Calculated properties

HSE06 run on CoMoN2 (space group P63mc) (remark: doubtful) finished: average volume per atom = 10.3 Å3/atom
PBEsol run on CsSnGaF6 (space group P1), -1.2% uniaxial strain along [001] finished: calculated Eg = 4.30 eV